According to r2SCAN, scandium zirconium phosphide (Sc3ZrP3) (P2_13, cubic) has an ε2^inter(3 eV) of 10 and an ε2^inter(5 eV) of 9.8. According to r2SCAN+rVV10, Cs2AgAuCl6 (Fm-3m) has a n(Cs 5p) per atom summed over filled states of 6.0, a centre of gravity of the occupied Cs 5p states with respect to the Fermi energy of -7.10 eV, a n(Ag 4d) per atom summed over filled states of 9.6, a centre of gravity of the occupied Ag 4d states with respect to the Fermi energy of -3.54 eV, a n(Au 5d) per atom summed over filled states of 9.3 and a centre of gravity of the occupied Au 5d states with respect to the Fermi energy of -3.86 eV. According to r2SCAN, Ba2AuZn3 intermetallic (Fmmm, orthorhombic) has an avg. Bader vol. (Ba) of 29.0 Å3, an avg. Bader vol. (Au) of 33.6 Å3 and an avg. Bader vol. (Zn) of 25.5 Å3. According to r2SCAN, Mn2Co2NiPtAl2 (P-4m2) has a real relative permittivity (n² − k²) at 633 nm of 12 and an ε″(633 nm) of 17. According to r2SCAN, Ba2Au3Ga4Sn intermetallic (P-4m2, tetragonal) has a mean Bader effective charge QB of Ba of 1.28 e, a mean Bader effective charge QB of Au of -1.07 e, a mean Bader effective charge QB of Ga of 0.19 e and a mean Bader effective charge QB of Sn of -0.11 e. According to r2SCAN+rVV10, C7H8CuN4S2 (P-1) has an effective hole mass 7° away from the [110] direction of 20 m_e and a hole effective mass at 4° from the normal to the ab plane of 49 m_e. According to r2SCAN+rVV10, Cs4H2IBr (P2/m) has a n(Br 4p) per atom summed over filled states of 5.8 and a mean energy of the filled bromine 4p states measured from the valence band edge of -1.98 eV. At the r2SCAN shifted to the HSE06 gap level, magnesium manganese sulfide (Mg6MnS8) (Fm-3m, cubic) shows a static refractive index n(0) of 2.50, an electronic part of the relative permittivity (εel) of 6.25, a RI at 589 nm of 3.02, a photon energy hν at the 1 per micron onset of direct absorption of 1.81 eV, a calculated onset energy in excess of the band gap Eg of 0.47 eV and a photon energy hν at the 10 per micron onset of direct absorption of 2.05 eV. At the r2SCAN level, BaILuO6 (P312, trigonal) shows an ab-plane effective electron mass of 0.59 m_e and a me*[001] of 0.69 m_e. According to r2SCAN, YSc4Ru5 (P4/mmm) has a Fermi-level density of states of 0.78 per eV per atom. According to r2SCAN + SOC, VFe4Pt (F-43m) has a spin magnetization of 1.24 T. According to r2SCAN+rVV10, barium platinum gallium nitride (Ba2PtGaN) (P2_1/m, monoclinic) has an average interband ε₂ between 800 and 2500 nm of 8.0. At the r2SCAN level, CaNb2Ru3 intermetallic (P4/mmm, tetragonal) shows an optical reflectivity R at 450 nm of 57 %, an optical reflectivity R at 550 nm of 56 %, an optical reflectivity R at 633 nm of 55 % and an optical reflectivity R at 650 nm of 56 %. According to HSE06, rubidium lanthanum palladium hydride (RbLaPd2H6) (C2/c, monoclinic) has a calculated bandgap energy of 1.49 eV. At the r2SCAN level, V6PdPt intermetallic (Pm-3, cubic) shows an optical reflectivity R at 450 nm of 61 %, an optical reflectivity R at 550 nm of 67 %, an optical reflectivity R at 633 nm of 69 % and an optical reflectivity R at 650 nm of 69 %. At the r2SCAN level, Y5Sn13 intermetallic (Immm, orthorhombic) shows an absorption cross section per unit volume of a small sphere in water from 400 to 700 nm of 13 μm²/μm³ and an absorption cross section per unit volume of a small sphere in water from 700 to 1350 nm of 3.4 μm²/μm³.